[SevenNet-l3i5 (machine-learned potential)] Nb4W3 [P1], neutral tungsten on the niobium site (site 2 of 4), 35-atom supercell, W-rich conditions: E_f = -0.2 eV
[SOGGA] La4Cu3S4O4 [Fmm2], neutral oxygen-site vacancy (site 2 of 2), 30-atom supercell, referenced to the pure elements (remark: doubtful: it includes the strain energy of another functional's geometry): E_f = 3.5 eV
[GGA-PBEsol] SrHfIr2Al [I-4m2], neutral iridium-site vacancy, 25-atom supercell, referenced to the pure elements: E_f = 2.6 eV
[HSE] TaNbWMo [Cmm2], neutral niobium-site vacancy, 36-atom supercell, referenced to the pure elements (remark: doubtful: it includes the strain energy of another functional's geometry): E_f = 4.0 eV
[SOGGA] Co3Ni4Al7 [Pm], neutral C interstitial, 28-atom cell, from the pure elements (remark: doubtful: it includes the strain energy of another functional's geometry): E_f = 2.9 eV
[r²SCAN] Ti4AlSnC2 [P-6m2], neutral Ti-on-Sn antisite, 32-atom cell, from the pure elements: E_f = 1.0 eV
[GGA-PBEsol] Ti3InO [Cmcm], neutral titanium-site vacancy (14-fold site), 30-atom supercell, referenced to the pure elements: E_f = 1.9 eV
[r²SCAN] Ta4MoCr [P4/mmm], neutral tantalum on the molybdenum site, 24-atom supercell, referenced to the pure elements: E_f = 0.8 eV